Computed values

Within HISS + one-dimensional multiphonon theory with HSE06 coupling, As_{Zr} in monoclinic O2Zr (total magnetic moment 0 μB for q = +1 and 1 μB for q = 0) (remark: one charge is never the lowest (negative U); one vibration describes it poorly; the carrier changes its orbital on the way; from an extrapolated curve; other routes probably dominate; near or past the s-wave limit, so it only shows fast capture; such values missed their lab check badly, and real capture can be far faster) is found to have a direct nonradiative multiphonon electron capture cross section at room temperature, initial charge state +1 of 1.9e-14 cm².
The band of the C-H stretch of CH2 bonded to C and N (the higher in wavenumber of 2 such; one mode per cell) at the reacting site before the step O-Hf(NEtMe)(OH)2* + H2O → O-Hf(OH)3* + HNEtMe (earlier: Hf(NEtMe)4 binds at O-H and loses NEtMe as HNEtMe, then H2O replaces the grafted group's NEtMe with OH, releasing HNEtMe (twice)) on hydroxylated (101) face of α-cristobalite SiO2 with 4.9 OH nm⁻² present as single silanols (cell area 1.6 nm²) was studied in rev-vdW-DF2 (remark: such values missed their lab check in r2SCAN+rVV10), where its harmonic vibrational wavenumber ν̃ equals 2966 1/cm.
An O atom (neighbours Ga at 1.83 Å (which has 4 O), Zn at 1.95 Å (4 O), In at 2.08 Å (6 O); 1.52 Å from the defect) at an O vacancy (charge +2; the missing O was bonded to 2 In and 1 Ga; nearest metals Ga at 2.2 Å, In at 2.3 Å, In at 2.4 Å, Zn at 3.0 Å and In at 3.0 Å) in In-Ga-Zn oxide (amorphous, 4:1:1 metal atomic ratio) (1 eV broadening, energies calibrated against the measured ZnO peak) was studied in r2SCAN with half a core hole (remark: such values missed their lab check; a learned potential made the glass; includes a lasting rearrangement of the glass), where its E_onset (O K-edge, σ = 0.25 Mb) equals 532.07 eV, its O K-edge XAS intensity-weighted average energy (IWAE, 528–548 eV) equals 539.00 eV, its oxygen K-edge absorption peak energy (1st of 3 peaks) equals 536.3 eV, its energy position of oxygen K-edge XANES peak 2 of 3 equals 541.6 eV and its position of the 3rd of 3 oxygen K-edge X-ray absorption peaks equals 546.4 eV.
An O atom (bonded to 2 In and 1 Ga; to 4 In without the defect; 2.20 Å from the defect) at interstitial H (charge -1; as a hydroxyl; nearest metals In at 2.5 Å, Ga at 2.7 Å, In at 2.8 Å, In at 2.8 Å and Ga at 2.9 Å) in amorphous In-Ga oxide (In:Ga = 2:1) was studied in DFT-r2SCAN (remark: such values missed their lab check; a learned potential made the glass; it may ionize in a larger cell; metals trap two of the electrons, and in HSE06 such forms are almost never as stable as charge +1; includes a lasting rearrangement of the glass), where its ¹⁷O quadrupolar coupling constant C_Q equals 3.53 MHz and its quadrupolar asymmetry equals 0.56.
Within HSE06 at r2SCAN's lattice, H_{i}-La_{Hf} in monoclinic HfO2 (C1-symmetric defect with net charge 0) is found to have a H-O bond distance at the defect site of 0.974 angstrom and a d(H···O) from the defect H to the closest acceptor it faces of 1.875 angstrom.
Within LC-ωPBE-D3(BJ)/SMD//B3LYP-D4, Al–O bond cleavage in Al(OH)F(H2O)-OAl(OH)2(H2O) (a cluster model of Al2O3) by HF together with H3O⁺ in aqueous solution (1 M pre-complexed etchant, +3 explicit H2O, new metal-ligand bond forms first) (remark: this method missed its lab check; the change with temperature is unreliable; the metal has fewer neighbors than in many solids, so may react far more easily than its film; the metal may hold too few waters; ωB97M-V's barriers on metals are below measured ones; forms with a further bridge, which can be much lower, were left out) is found to have a log10(k_Eyring/s⁻¹) per bond at 80 °C with 1 mol/L pre-associated etchant of 7.6.
An I atom (bonded to Ti) of intact adsorbed TiI4 on clean Si(100)-p(2×2) with buckled dimers (areal coverage of 0.85 per square nanometer) was studied in HSE06 ΔSCF on r2SCAN+rVV10 geometries (remark: its lab check passed, but had no case like this; at best metastable, as a reacted form is lower; a charge-transfer final state, so the main line may lie higher), where its I 3d5/2 BE (vs. E_vac of the adsorbate-free surface, one-point calibration to experiment) equals 624.17 eV.
the rupture of the Si–N linkage upon OH⁻ attack on SiF3–N(SiH3)2 (a molecular model of silicon nitride) in aqueous media (associative pathway, 6 additional explicit waters, etchant concentration 1 mol/L) was studied in ωB97M-V/SMD//B3LYP-D4 (remark: this method missed its lab check; ωB97M-V's Si-N barriers are far below those from measured etch rates), where its gas-phase electronic contribution to ΔG‡ at 25 °C equals 158.5 kJ/mol, its implicit solvation contribution to the free energy barrier at 25 °C equals -76.5 kJ/mol, its ΔZPE‡ at 25 °C equals -10.3 kJ/mol, its thermal correction to ΔH‡ at 25 °C (ZPE not included) equals -6.1 kJ/mol and its activation entropy term −TΔS‡ at 25 °C equals 15.1 kJ/mol.
Within r2SCAN+rVV10 on r2SCAN geometries, an excess Ca atom in non-crystalline LaAlO3 (EF = Eg/2 above the VBM) (remark: not checked against measurements; a learned potential made the glass) is found to have a most stable charge state of 2 e.
An I atom (in I2Si; bonded to Si, and to Ge of the surface; one of 2 alike) of reacted SiI4 (split into I2Si (on Ge) and 2 × I (on Ge)) on clean Ge(100)-p(2×2) with buckled dimers (areal coverage of 0.78 per square nanometer) was studied in PBEsol ΔSCF on r2SCAN+rVV10 geometries (remark: its lab check passed, but had no case like this; other products may be lower), where its I 3d5/2 BE (vs. E_vac of the adsorbate-free surface, one-point calibration to experiment) equals 624.55 eV.
A Si atom (bonded to N and 3 C) of gaseous aminotrimethylsilane (SiMe3(NH2)) (gas phase, single molecule) was studied in CCSD(T) with a fixed core hole on r2SCAN+rVV10 geometries, where its Si 2p3/2 chemical shift referenced to the silicon atom bonded to 4 H in the free SiH4 molecule equals -1.07 eV.
the splitting of surface-bound SiCl2I into surface-bound SiCl2 and one iodine adatom on the nickel/silicon-terminated (010) face of NiSi (b the shortest axis, c the longest) was studied in optB88-vdW//rev-vdW-DF2 (remark: the same calculation in rev-vdW-DF2 missed its lab check), where its barrier height from the adsorbed reactant to the transition state equals 0.11 eV.
Within DFT-r2SCAN, N_{i}-Zr_{Al} in AlN (charge -2, Cs symmetry, local vibrational mode: the 3rd highest of 3, mostly of atoms other than the defect's N) is found to have an ω_harm of 1025 1/cm, a harmonic mode frequency ω (72-site supercell, Brillouin zone sampled at one point) of 1019 1/cm, a harmonic frequency ω with nitrogen-15 substituted for the defect's nitrogen-14 atom of 1023 1/cm and a harmonic vibrational wavenumber after ¹⁴N → ¹⁵N isotopic substitution of one N atom 2.31 Å from the defect's N of 1000 1/cm.
A Zn atom (bonded to 4 O; 4.00 Å from the defect) at an O vacancy holding one H (charge +1; as H on metal; the missing O was bonded to 2 Ga and 2 Zn; nearest metals Ga at 1.8 Å, Ga at 2.1 Å, Zn at 2.4 Å, Zn at 2.4 Å and Zn at 3.5 Å) in amorphous ternary oxide containing gallium and zinc in a mole ratio of 1 to 1 was studied in DFT-r2SCAN (remark: such values missed their lab check; a learned potential made the glass), where its ⁶⁷Zn NMR quadrupolar coupling parameter C_Q equals 20.5 MHz and its quadrupolar asymmetry equals 0.12.
Within RPBE, Th diffusion along the coincidence-site-lattice interface between Ir(111) and Ta-terminated WC-structured TaN(0001) (near-coincidence 16:13 cell, rotated through 13.9°, TaN layer under 2.7% and 2.7% in-plane strain) (remark: the same calculation in r2SCAN missed its lab check; an idealized interface) is found to have an activation energy Q for diffusion parallel to [-101], incl. any defect formation of 2.51 eV, an activation energy Q for diffusion parallel to [1-21], incl. any defect formation of 2.51 eV, a minimum activation energy over directions, referenced to bulk diffusion of -0.35 eV and an effective boundary activation energy with segregation, Qgb + E_seg, minus the bulk activation energy (lowest-Q direction) of -0.98 eV.
Within DFT-HSE06, an O vacancy in amorphous Ga-Sn-Zn oxide (Ga:Sn:Zn = 1:2:4) (mean over 3 sites with 1 Ga + 1 Sn + 2 Zn around the O site) (remark: a learned potential made the glass; probably too shallow; leaves out levels buried in the valence band; some of its traps are shallow in r2SCAN, and may ionise in a larger cell) is found to have an occupied Kohn-Sham defect level with respect to the conduction band edge, charge 0 of -1.20 eV.
N trapped at a vacancy of Nb in NbAl3 (space group I4/mmm) (N next to 5 Al) was studied in DFT-r2SCAN, where its ħω_min of the three N normal modes (frozen host) equals 31 meV, its N vibrational energy ħω (middle of three modes, frozen host lattice) equals 69 meV and its energy of the highest of the three local vibrational modes of N in a frozen host lattice equals 69 meV.
the clean Ir(111) surface after uptake of 5.2 O atoms/nm² (0.76 nm² surface cell) was studied in r2SCAN+rVV10 (remark: from a provisional projection), where its avg. ICOHP (Ir–Ir back bonds, intact), before modification, surface Ir binding 1 added O equals -1.53 eV and its avg. ICOHP (Ir–Ir back bonds, intact), after modification, surface Ir bound to 1 added O equals -1.39 eV.
Within PBE0-D3(BJ)//ωB97X-D3(BJ), the gas-phase protolysis TaF4I + HI → TaF3I2 + HF (remark: the same calculation in ωB97M-V missed its lab check on transition metals' reaction enthalpies) is found to have a reaction enthalpy ΔHr (298 K) of 38.6 kJ/mol.
GaS multilayer (N = 4) with stacking sequence (AbbA)(BccB)(AbbA)(BaaB) (stacking sequence read from the bottom up, capital letters denote anions) was studied in r2SCAN+rVV10 (remark: not checked against measurements), where its E_VBM relative to the top-surface vacuum level, at k = Γ + 0.07(K − Γ) equals -5.963 eV, its VBM weight on layer 1 from the bottom equals 14 %, its VBM weight on layer 2 from the bottom equals 38 %, its VBM weight on layer 3 from the bottom equals 36 %, its VBM weight on layer 4 from the bottom equals 12 % and its CBM at M vs. vacuum (top surface) equals -3.881 eV.
Within DFT-r2SCAN, N_{O} in beta-Ga2O3 (charge 0, at a 3-fold site of O, Cs symmetry, atom: the defect's N, with 3 Ga as neighbours) is found to have a largest wavenumber from the one-atom partial Hessian (rest of the lattice frozen) of 706 1/cm, an Einstein wavenumber along the intermediate principal axis (all other atoms fixed) of 695 1/cm and a single-atom vibrational frequency in the softest direction with all other atoms frozen of 341 1/cm.
Ag at the (11-22)[1-100] symmetric tilt grain boundary in hcp Ru (1.06 solute atoms per nm²) was studied in RPBE (remark: the same calculation in r2SCAN missed its lab check), where its most negative segregation energy among the sites, from the most stable site in bulk Ru (negative = attractive) equals -0.45 eV.
the bond-breaking step that turns adsorbed CHCHCHC into adsorbed CCHCHC plus hydrogen adatom on Al/Ru-terminated RuAl(110) was studied in harmonic transition-state theory on optB88-vdW//rev-vdW-DF2 (remark: the same calculation in rev-vdW-DF2 missed its lab check on barriers), where its decadic logarithm of the forward rate coefficient in s⁻¹ at 200 °C equals 11.4, its decadic logarithm of the forward rate coefficient in s⁻¹ at 300 °C equals 11.7, its decadic logarithm of the forward rate coefficient in s⁻¹ at 400 °C equals 11.9 and its log10 of the site-normalized backward rate constant in s⁻¹ at unit coverages, 300 °C equals 8.0.
Within HSE06 (partly with r2SCAN force constants) + T-matrix, interstitial Li in C (space group Fd-3m) (charge -1) (remark: not checked against measurements; from a small supercell, whose images affect the defect strongly) is found to have a lowest phonon scattering resonance frequency (sharp or broad) from phase-shift analysis of 16 THz.